the intermediate in the aqueous oxidation of the Si-Si bond of Si(OH)2-Si on an edge of a ten-atom cage cut from silicon and capped with H, as on a (100) face (a cluster model of silicon) by HO2⁻, 3 further explicit waters, etchant at 1 mol/L, multistep oxidation; at this point: adduct by B3LYP-D4/C-PCM => interatomic distance r(Si-Si) for the bond to the departing group 2.400 Å
amorphous indium gallium oxide with an atomic In:Ga ratio of 2:1, O atom (bonded to 3 In and 1 Ga; 3.43 Å from the defect) at interstitial H (charge +1; as a hydroxyl; nearest metals Ga at 2.5 Å, Ga at 2.6 Å, Ga at 2.6 Å, In at 2.8 Å and In at 2.9 Å) by HSE06 on r2SCAN geometries (remark: such values missed their lab check; a learned potential made the glass) => C_Q(¹⁷O) 1.26 MHz
[Ag(NH3)(OH)] species in an aqueous medium, linear, singlet by B3LYP-D4/C-PCM with no outer waters => Ag-NH3 coordination bond length 2.131 Å, d(Ag–OH) 2.074 Å
O vacancy decorated with 2 F atoms near the amorphous Al2O3/amorphous InGaZnO4 interface, 0.2 Å into the amorphous InGaZnO4 from interface 1 by HISS (remark: one site in one model; a lower structure may be missing; not checked against measurements) => E_bind(2 F) referenced to free atoms, positive for binding, q = +2 for both initial and final states 6.35 eV, energy required to remove 2 F as free atoms, with E_F at the VBM of amorphous InGaZnO4 6.35 eV, E_bind(2 F) referenced to free atoms, positive for binding, at E_F = midgap of a-InGaZnO4 6.35 eV
cubic SrTiO3, Al in an interstitial position (Al_i) by HSE06 (remark: a further charge may be stable; a lower state may be missing; this method missed its lab check) => maximum stable charge state 3 e, lowest charge state that is stable 0.00 e
polar orthorhombic (Pca21) HfO2 with Mg on 3.12% of the cation sites and compensating vacancies on 1.56% of the O sites, (111) film at 0% biaxial strain, one quasi-random Hf31MgO63 cell, lowest unconstrained path found for polarization reversal in 32 formula units by HSE06 on r2SCAN+rVV10 geometries (remark: not checked against measurements) => polarization switching barrier 36.1 meV per formula unit
the gas-phase dissociation Te(SiMe3) → Te + SiMe3 by ωB97M-V//ωB97X-D3(BJ) (remark: not checked against measurements) => energy required to break the bond at T = 0 K 2.97 eV
slab model of the tetragonal Hf0.5Zr0.5O2 (001) surface (P42/nmc, free-standing, 6 cation layers), indexed on a 3.6 × 3.6 × 5.2 Å cell, Hf and Zr in alternate planes, with 2 NH3 taken up on each face per 26 Å² cell by r2SCAN+rVV10 (remark: not checked against measurements; it may have no barrier to the lower form; only metastable) => mean cation Bader charge Q_B in cation layer 1 from the surface, averaged over the upper and lower faces 2.62 e, mean cation Bader charge Q_B in cation layer 2 from the surface, averaged over the upper and lower faces 2.67 e, mean cation Bader charge Q_B in cation layer 3 from the surface, averaged over the upper and lower faces 2.67 e
clean (111) surface of copper, reaction [C5H7N2]* + Ru(tmm)(CO)3 → [C5H7N2]Ru(tmm)(CO)2* + CO (Ru(tmm)(CO)3 = tricarbonyl(trimethylenemethane)ruthenium) at a full inhibitor layer of 1,3-dimethylimidazol-2-ylidene (bound by IMe → C5H7N2* + ½ H2; 3.4 per nm²), 1.48 nm² cell by optB88-vdW//r2SCAN+rVV10 (remark: not checked against measurements; from a constrained structure, not a true saddle) => apparent activation energy relative to the separated reactants 3.54 eV, surface reaction barrier starting from the adsorbed state 4.16 eV
cyclo[CH(SiH)CHCHCHCH]* ⟶ cyclo[CH(Si)CHCHCHCH]* + H* on CoSi2(111) with Si termination by RPBE//rev-vdW-DF2 => E_TS − E_IS, with the adsorbed reactant as initial state 1.00 eV
WSi2 in I4/mmm, C11b structure, in shear on (110) along [1-11], other stresses relaxed by RPBE => true shear stress τ at γ = 21% 25.8 GPa, true shear stress τ at γ = 24.5% 26.3 GPa, true shear stress τ at γ = 28% 25.5 GPa
CCHCHCC on the Al/Co-terminated (110) surface of CoAl by rev-vdW-DF2 (remark: this method missed its lab check) => formation energy referenced to gas-phase CH4 and H2 5.80 eV
In-Ga-Zn oxide (amorphous, 2:1:2 metal atomic ratio), In atom (with a share of the trapped electrons; neighbours O at 2.09, 2.15, 2.26 and 2.35 Å; nearest metal In at 2.81 Å; 2.55 Å from the defect) at interstitial H (charge -1; as a hydroxyl; nearest metals Zn at 2.3 Å, Zn at 2.4 Å, In at 2.5 Å, In at 2.7 Å and In at 3.3 Å) by r2SCAN (remark: a learned potential made the glass; metals trap two of the electrons, and in HSE06 such forms are almost never as stable as charge +1; includes a lasting rearrangement of the glass) => defect-induced increase in the s-electron population of the atom's sphere 0.11
monoclinic ZrO2, Li-for-Zr substitution (Li_Zr), net spin 1 μB at charge -2 and 0 μB at charge -3 by DD-r2SCAN (remark: one charge is never the lowest (negative U)) => mass-weighted displacement ΔQ between charge states -2 and -3 2.46 amu^½ Å, maximum atomic displacement between charge states -2 and -3 0.28 Å
Cl substituting for Ru at the Σ5 (210)[001] symmetric tilt grain boundary in CsCl-type RuAl, 0.84 solute atoms per nm² by PBEsol + Landauer transport (remark: the same calculation in r2SCAN missed its lab check on pure metals' clean boundaries; may not be converged) => ΔRA relative to the clean boundary 0.23 fΩ m², specific resistance (resistance × area) 1.93 fΩ m², electron reflection coefficient R (mean) 72.0 %, area-normalised Landauer conductance, G/A 0.3739 ×10¹⁵ S/m²
gas-phase reaction La(NMe2)3 + H2O → La(NMe2)2(OH) + HNMe2 by ωB97M(2)//ωB97M-V (remark: not checked against measurements; the saddle lies below the separated products; the reactants first form a complex; a lower saddle may have been missed; the barrier from the reactants' complex may be much higher) => one-step enthalpic barrier at 298 K, measured from the isolated reactants -75.2 kJ mol⁻¹